PBEsol gives hexagonal O2Si in P6_222, #180 a total-energy difference E − E_P6322 of -16.61 meV atom⁻¹.
PBE gives orthorhombic AuKO2 in Cmcm, #63 (-1% axial strain in the [001] direction) (remark: doubtful: the k-points may have missed a band edge, or a crossing of bands) an electron band mass of 1.25 m0.
EAM (force field) predicts that cubic Ag3Pt in Pm-3m, #221 (biaxial ε_∥ = +0.75%, (001) plane) has an elastic strain energy of 0.654 meV atom⁻¹ and an average of the two in-plane principal stresses (tension taken as positive) of 0.856 GPa.
PBE+D3 predicts that alpha-AlNaO2 (+1% axial strain in the [1-100] direction) has an elastic strain energy of 0.877 meV atom⁻¹ and a σ_uniaxial (tensile > 0) of 2.946 GPa.
PBEsol predicts that orthorhombic CGe3Si4 in Amm2, #38 (-3% axial strain in the [100] direction) has an atomic volume of 18 Å³ per atom.
LDA gives trigonal Ag5F6Li in P-3m1, #164 (biaxial ε_∥ = -3%, (0001) plane) an electronic density of states near the Fermi level (within about 0.4 eV) of 0.091 states/eV per atom.
PBE predicts that tetragonal CoFe4Pt3 in I4/mmm, #139 (biaxial ε_∥ = +1.2%, (001) plane) has an atomic volume of 14 Å³ per atom.
HSE06@PBE predicts that Sn3Ge3N8 in R3 (-1.6% biaxial strain in the (0001) plane) has a calculated bandgap energy of 2.0 eV.
PBEsol gives trigonal Cs2F6Ti in P-3m1, #164 (biaxial ε_∥ = +1.5%, (0001) plane) an elastic strain energy of 1.250 meV atom⁻¹ and an average of the two in-plane principal stresses (tension taken as positive) of 0.737 GPa.
PBEsol gives orthorhombic CoHO2 in Pnnm, #58 a calculated bandgap energy of 0.5 eV.
When AlF3 (R-3c) is measured, the band gap is 11.0 eV (approximate value). HSE06@PBE gives AlF3 in Pm-3m a calculated E_g^dir of 10.79 eV.
PBE+D3(BJ) predicts that trigonal HfSSe in P-3m1, #164 (P-3m1 atomic arrangement with 38% mixed pairs) has an atomic volume of 23 Å³ per atom.
PET-OMat-S (machine-learned potential) predicts that Ni3Cu3Si2 in Pmm2 has a lowest q = 0 optical phonon frequency ν_opt (minus sign if imaginary) of 114.9 cm^-1.
PBEsol predicts that Y2ScAlN4 in Cm has a bulk elastic modulus of 172 GPa.
PBEsol predicts that tetragonal Cd2SeTe in P-4m2, #115 has a transverse sound velocity v_t of the polycrystalline aggregate of 1.588 km/s and a θ_D^el of 169.2 K.
PBEsol gives rhombohedral LiNaNb2O6 in R3, #146 an atomic volume of 11 Å³ per atom.
r2SCAN predicts that cubic HfW in Pm-3m, #221 (biaxial ε_∥ = +2.4%, (110) plane) (remark: without LO-TO splitting) has a highest-frequency Γ mode without LO–TO splitting of 166 cm^-1.
PBE predicts that CaAu2ZrSe4 in Imm2 (on the lattice of PbAu2ZrSe4) has an average distance from each atom to its closest neighbor of 2.669 Å and an average Ca-site bond length (5 nearest neighbors) of 2.932 Å.
r2SCAN predicts that tetragonal Al6NbW in P4/mmm, #123 (P = 16 GPa) has an a-axis lattice constant of 3.705 Å, a unit cell dimension c of 8.149 Å, a density of 6.513 g/cm^3 and an average distance from each atom to its closest neighbor of 2.620 Å.
PET-OMAD-S (machine-learned potential) gives LiAgNb2O6 in R3 (+1.2% biaxial strain in the (0001) plane) an atomic volume of 12 Å³ per atom.
PBE predicts that rhombohedral GaInMnO4 in R3m, #160 (at the lattice parameters of CuInGaO4) has an average distance from each atom to its closest neighbor of 1.983 Å and an average Mn-site bond length (5 nearest neighbors) of 2.092 Å.
PBE predicts that rhombohedral CGe4PbSi4 in R3m, #160 has an electronic density of states near the Fermi level (within about 0.2 eV) of 0.235 states/eV per atom.
PBE gives Y2TaNbO8 in C2 a reciprocal of the direction-averaged inverse hole effective mass of 1.832 m0.
vdW-DF-C09 gives monoclinic GeN4Si2 in P2_1/m, #11 an electron band mass of 0.49 m0.